* C8H32N4O16P4 (space group I-4), at 4 GPa: HSE06+D3(BJ) effective mass of electrons 1.13 m0
* 2H-YCuO2 (space group P6_3/mmc, hexagonal), under biaxial strain of +2.4% in the (10-10) plane, other dimensions fixed: DFT (LDA) (remark: doubtful) harmonic average of the effective mass of holes over crystal directions 1.693 m0
* V5Pb (space group Cmmm, orthorhombic): DFT-PBEsol atomic volume 15 Å^3/atom
* Cs2TiBr4I2 (space group Immm, orthorhombic): BEEF-vdW ΔEf -1.6 eV per atom
* RbSbV2O6 (space group I-42m): WC density of states within about 0.2 eV of the Fermi energy 0.463 states/eV per atom, spin polarization ratio near the Fermi energy 49.21 %, maximum site-projected spin moment 0.700 μ_B
* ZnCu7 (space group Fm-3m, cubic): OFR2 atomic volume 12 Å^3/atom
* CdSnSTe (space group P1): DFT-PBEsol atomic volume 25 Å^3/atom
* potarite (PdHg) (space group P4/mmm, tetragonal), +3% shear, axes [100] and [001]: rSCAN calculated energy band gap 0.0 eV
* GeSc2Te4 (space group R3m, rhombohedral): r²SCAN+rVV10 density of states within about 0.2 eV of the Fermi energy 0.190 states/eV per atom
* K2TeCl4I2 (space group I4/m, tetragonal): sX-LDA calculated energy band gap 2.1 eV
* PtCo3Ge2 (space group P-6m2, hexagonal): PBEsol+SOC density of states within about 0.2 eV of the Fermi energy 1.121 states/eV per atom, maximum site-projected spin moment 0.801 μ_B, largest orbital moment magnitude on any atom 0.086 μ_B
* V2PdCu (space group P4/mmm), +1.5% shear strain between [001] and [110]: mBEEF density of states within about 0.2 eV of the Fermi energy 0.803 states/eV per atom, Fermi-surface average of vF 3.375 10⁵ m/s, strain energy per atom 1.134 meV per atom, shear stress 1.865 GPa
* CsKO8BrCl (space group R3m, rhombohedral): DFT-HSE06 calculated direct band gap 5.857 eV, median energy of optical transitions 13.99 eV
* MoTiSnS6 (space group P3m1, trigonal): DFT-HSE06 (remark: doubtful: it includes the strain energy of another functional's geometry) ΔEf -0.7 eV per atom
* TaAl2 (space group P6_422, hexagonal): DFT-HSE06 calculated energy band gap 0.0 eV
* Mo2W5 (space group R-3m): PET-MAD-S 1.6 (machine-learned potential) lowest q = 0 optical phonon frequency ν_opt (minus sign if imaginary) 123.4 1/cm
* ScHfCoZn (space group P4mm), spins ferromagnetic: DFT-r2SCAN (remark: doubtful) net magnetization 0.2 μB per atom
* BaAl2Ga2O7 (space group P63/m): DFT-HSE06 calculated direct band gap 5.811 eV, harmonic average of the effective mass of holes over crystal directions 2.186 m0
* ZrO2 (space group P42/nmc), +2.25% shear strain between [100] and [001]: rigid-ion Morse (force field) (remark: doubtful) strain energy per atom 1.932 meV per atom, shear stress 2.492 GPa
* CaCoGa6 (space group P4/mmm, tetragonal): MACE-MPA-0 (machine-learned potential) Voigt–Reuss–Hill shear modulus 31.52 GPa, Hill Young's modulus EH 80.95 GPa, elastic tensor component C11 105.9 GPa, elastic tensor component C12 31.46 GPa, elastic tensor component C13 45.81 GPa, elastic tensor component C33 105.6 GPa
* UBi2O6 (space group P-3m1, trigonal): DFT-HSE06 calculated energy band gap 3.0 eV
* Ta2AlC MAX phase (space group P6_3/mmc, hexagonal): DFT-HSE06 atomic volume 14 Å^3/atom
* TlVF6 (space group R-3, rhombohedral), fixed TlCrF6 cell: DFT-PBEsol elastic tensor component C33 67.77 GPa, elastic tensor component C44 11.52 GPa, VRH Poisson's ratio 0.356, longitudinal sound velocity vl (polycrystalline) 3.268 km s⁻¹, transverse sound velocity vt of the polycrystalline aggregate 1.546 km s⁻¹, Debye temperature derived from elastic moduli 217.1 K
* Ga3AsSb2 (space group Cm, monoclinic): BEEF-vdW density of states within about 0.2 eV of the Fermi energy 0.407 states/eV per atom